compound & space group & case & theory & remark & result \\
\hline
Rb$_2$Na$_3$ReO$_6$ & C2/m, No. 12 & sodium-on-rubidium antisite defect, in the growth that favours it most & r²SCAN with HSE06 band edges & - & formation energy (E$_F$ = E$_g$/2) -0.02 eV \\
delafossite AgInO$_2$ & - & indium self-interstitial & r²SCAN with HSE06 band edges & further charges may be stable & E(2+/1+) - E$_{VBM}$ 0.50 eV; E$_{CBM}$ - E(2+/1+) 1.12 eV; E(1+/0) - E$_{VBM}$ 1.56 eV; E$_{CBM}$ - E(1+/0) 0.06 eV \\